Simulation summary

With WC, we obtain for trigonal Zr<sub>6</sub>CN<sub>2</sub> (space group P-31m) (remark: doubtful: it includes the strain energy of another functional's geometry) a formation energy of -1.1 eV/atom.
With LDA, we obtain for tetragonal Y<sub>2</sub>FeAu (space group P4/mmm) (remark: doubtful: it includes the strain energy of another functional's geometry) a formation energy of -0.4 eV/atom.
With AM05, we obtain for tetragonal NiPtAuZn (space group P4/mmm) (1:1 superlattice) (remark: doubtful: it includes the strain energy of another functional's geometry) a formation energy of -0.2 eV/atom.
Calculations on monoclinic BaSrCaIn<sub>2</sub>Sb<sub>4</sub> (space group Cm) (1:1 superlattice) with PBEsol yield a formation energy of -0.7 eV/atom.
With optB88-vdW, we obtain for Ni3Pd3Sn2 (space group Pmm2) (1 + 1 superlattice) (remark: doubtful: it includes the strain energy of another functional's geometry) a formation energy of -0.2 eV/atom.
In experiments on ZnSiP2 (I-42d), the formation enthalpy is -123.9 kJ/mol, or -0.321 eV/atom. With r2SCAN, we obtain for ZnSiP2 (space group R3m) a formation energy of -0.3 eV/atom.
With r2SCAN+D4, we obtain for Sr2AlInBi4 (space group P4/mmm) (1 + 1 superlattice) a formation energy of -0.4 eV/atom.
Calculations on tetragonal Mn<sub>2</sub>FeIr<sub>2</sub>CoAlGa (space group P-4m2) (2:2 superlattice) with r2SCAN+rVV10 (remark: doubtful: it includes the strain energy of another functional's geometry) yield a formation energy of -0.4 eV/atom.
Calculations on hexagonal Ti<sub>5</sub>Cr (space group P-62m) with TM (remark: doubtful: it includes the strain energy of another functional's geometry) yield a formation energy of 0.2 eV/atom.
Calculations on orthorhombic TaRh<sub>2</sub>Ni (space group Amm2) with PET-OMat-S (machine-learned potential) yield a formation energy of -0.5 eV/atom.
Calculations on orthorhombic lutetium monogermanide (space group Cmcm) with SevenNet-0 (machine-learned potential) yield a formation energy of -0.8 eV/atom.
With PBEsol, we obtain for Ti2ON (space group P-62m) (1 + 1 superlattice) a formation energy of -2.2 eV/atom.
Calculations on TiVB2 (space group C2/m) (2 + 2 superlattice) with r2SCAN yield a formation energy of -0.9 eV/atom.
With r2SCAN+D3(BJ), we obtain for monoclinic ordered Zr<sub>0.5</sub>Ti<sub>0.5</sub>SeS (space group P2<sub>1</sub>/m) (2:2 superlattice) a formation energy of -1.6 eV/atom.
Calculations on trigonal Ir<sub>2</sub>Pb<sub>3</sub> (space group P-3m1) with LAK (remark: doubtful: it includes the strain energy of another functional's geometry) yield a formation energy of 0.4 eV/atom.
Calculations on La2PdPtGe4 (space group Amm2) (1 + 1 superlattice) with MACE-MPA-0 (machine-learned potential) yield a formation energy of -0.9 eV/atom.
Calculations on orthorhombic Sc<sub>3</sub>GeS<sub>2</sub> (space group Immm) with LDA (remark: doubtful: it includes the strain energy of another functional's geometry) yield a formation energy of -1.7 eV/atom.
With PBEsol, we obtain for hexagonal VCoSi (space group P6<sub>3</sub>/mmc) a formation energy of -0.6 eV/atom.
Calculations on tetragonal AuGaS<sub>2</sub> (space group I-42d) with PET-MAD-S 1.6 (machine-learned potential) yield a formation energy of -0.5 eV/atom.
Calculations on rhombohedral ordered Na<sub>0.5</sub>Li<sub>0.5</sub>TaO<sub>3</sub> (space group R3) (1:1 superlattice) with PBEsol yield a formation energy of -2.7 eV/atom.
With OFR2, we obtain for tetragonal Sc<sub>2</sub>VPO<sub>8</sub> (space group I-4m2) (1:1 superlattice) (remark: doubtful: it includes the strain energy of another functional's geometry) a formation energy of -3.0 eV/atom.
With MACE-MPA-0 (machine-learned potential), we obtain for tetragonal MnVRh<sub>2</sub> (space group P4/mmm) (3:3 superlattice) (remark: not the ground state) a formation energy of -0.3 eV/atom.
Calculations on Hf3Zr3GeBi2 (space group P3) (2 + 2 superlattice) with r2SCAN yield a formation energy of -0.4 eV/atom.
With r2SCAN, we obtain for orthorhombic ordered Ir<sub>2</sub>Si<sub>0.5</sub>Ge<sub>0.5</sub> (space group Pmc2<sub>1</sub>) (1:1 superlattice) a formation energy of -0.3 eV/atom.
Calculations on V3Cr3Sn2 (space group R32) (1 + 1 superlattice) with r2SCAN+rVV10 yield a formation energy of 0.1 eV/atom.
With PET-OMAD-S+D3(BJ) (machine-learned potential), we obtain for monoclinic ordered MgSn<sub>0.5</sub>Si<sub>0.5</sub>N<sub>2</sub> (space group Pm) (2:2 superlattice) a formation energy of -0.8 eV/atom.
Calculations on orthorhombic Ni<sub>2</sub>Pd<sub>2</sub>Si (space group Cmmm) (1:1 superlattice) with LAK (remark: doubtful: it includes the strain energy of another functional's geometry) yield a formation energy of -0.1 eV/atom.
With r2SCAN+D3(BJ), we obtain for orthorhombic W<sub>2</sub>HfVS<sub>8</sub> (space group Pma2) (2:2 superlattice) a formation energy of -1.1 eV/atom.
Calculations on NiPt2Zn (space group P4/mmm) with LDA (remark: doubtful: it includes the strain energy of another functional's geometry) yield a formation energy of -0.3 eV/atom.
With PBEsol, we obtain for PdAl2 (space group Fm-3m) a formation energy of -0.6 eV/atom.
With r2SCAN, we obtain for Ti8CoIr (space group P4/m) (1 + 1 superlattice) a formation energy of -0.3 eV/atom.
With PBEsol, we obtain for monoclinic ordered ZrCuSi<sub>0.5</sub>Ge<sub>0.5</sub>P (space group P2<sub>1</sub>/m) (2:2 superlattice) a formation energy of -0.8 eV/atom.